Calculated properties

Compound  Symmetry  System  Theory  Result
(100) tetragonal PbSnSe2 surface  P4/nmm, No. 129  8.7 Å film  GGA-PBE  average nearest-neighbor distance 2.842 angstrom; distance between the top and bottom atomic planes of the slab 6.561 angstrom; shortest nearest-neighbor distance 2.810 angstrom
PtNi3Al4  Cmmm  (100) surface, 11.6 Å film  GGA-PBEsol  average nearest-neighbor distance 2.466 angstrom; distance between the top and bottom atomic planes of the slab 11.34 angstrom; shortest nearest-neighbor distance 2.415 angstrom
TaMo  Cmmm  (010) surface, 9.3 Å film  GGA-PBE  average nearest-neighbor distance 2.742 angstrom; distance between the top and bottom atomic planes of the slab 6.994 angstrom; shortest nearest-neighbor distance 2.717 angstrom
MgZnO2  Pmn21  (100) surface, 9.9 Å film  GGA-PBE  average nearest-neighbor distance 1.948 angstrom; distance between the top and bottom atomic planes of the slab 8.289 angstrom; shortest nearest-neighbor distance 1.889 angstrom
Nb4SeSTe6  -  2D sheet  GGA-PBEsol  average nearest-neighbor distance 2.620 angstrom; out-of-plane distance between the outermost atoms 3.823 angstrom; lattice parameter a 7.060 angstrom; b 12.37 angstrom; average distance from Se to its 3 nearest neighbors 2.561 angstrom; average distance from S to its 3 nearest neighbors 2.414 angstrom
(100) orthorhombic HfNF surface  Pmn21, No. 31  6.6 Å film  GGA-PBE  average nearest-neighbor distance 2.002 angstrom; distance between the top and bottom atomic planes of the slab 5.235 angstrom; shortest nearest-neighbor distance 1.951 angstrom
α-GeS  -  2D sheet, 3 layers  rev-vdW-DF2  average nearest-neighbor distance 2.445 angstrom; out-of-plane distance between the outermost atoms 13.18 angstrom; average interlayer spacing 5.276 angstrom
CoNi2Si6  Immm  (001) surface, 5.7 Å film  GGA-PBEsol  average nearest-neighbor distance 2.297 angstrom; distance between the top and bottom atomic planes of the slab 3.795 angstrom; shortest nearest-neighbor distance 2.290 angstrom